DFT results

| formula | space group | functional | avg. distance from F to its 6 NNs [Å] |
|---|---|---|---|
| monoclinic Cs5HF4 | C2/m, no. 12 | r²SCAN | 3.018 |